First-principles data

At the PBE+D3 level, Pb$_{Ga}$ (4-fold site) in SnGa$_{4}$O$_{8}$ (#12) (sublattice concentration 1/8) (remark: doubtful: it includes the strain energy of another functional's geometry) shows a substitutional energy of 3.41 eV.
At the GGA-PBE level, Si$_{Ga}$ (next to 4 As) in GaInPAs (#156) (sublattice concentration 1/9) (remark: doubtful: it includes the strain energy of another functional's geometry) shows a substitutional energy of 1.28 eV.
According to GGA-PBEsol, Ag$_{Cd}$ in MgCdS$_{2}$ (#156) (sublattice concentration 1/9) has a substitutional energy of 2.10 eV.
At the GGA-PBEsol level, Mg substituting for In in delafossite CuInO2 (R-3m) (1 in 7) (remark: doubtful: it includes the strain energy of another functional's geometry) shows a substitutional energy of -1.75 eV.
At the r²SCAN level, Ga$_{Si}$ (next to 1 Hf, 2 Si, 4 Ti and 2 Zr) in Ti$_{2}$ZrHfSi$_{4}$ (#2) (sublattice concentration 1/16) shows a substitutional energy of 0.39 eV.
At the SevenNet-0 (machine-learned potential) level, Sn substituting for Cd (site 2 of 2) in MgCd2Zn3O6 (Cm) (1 in 6) shows a substitutional energy of 0.02 eV.
According to WC, Cu$_{Ni}$ in SnHg$_{2}$NiLi$_{4}$ (#160) (sublattice concentration 1/4) (remark: doubtful: it includes the strain energy of another functional's geometry) has a substitutional energy of -0.29 eV.
According to r2SCAN+D4+SOC, Te$_{Sb}$ (site 1 of 2) in In$_{3}$PSb$_{2}$ (#156) (sublattice concentration 1/8) has a substitutional energy of 0.06 eV.
At the GGA-PBEsol level, Sn$_{P}$ (site 1 of 2) in zinc phosphide (#206) (sublattice concentration 1/16) shows a substitutional energy of 1.56 eV.
At the GGA-PBEsol level, Ge$_{Al}$ in ruthenium aluminide (#166) (-1.5% biaxial strain in the (111) plane, 1/16 doping) shows a substitutional energy of 0.26 eV.
According to PBE+D3(BJ), I$_{Se}$ in trigonal selenium (sublattice concentration 1/27) has a substitutional energy of 0.53 eV.
At the GGA-PBEsol level, In$_{Cu}$ in Ti$_{2}$CuS$_{4}$ (#141) (sublattice concentration 1/4) shows a substitutional energy of 0.64 eV.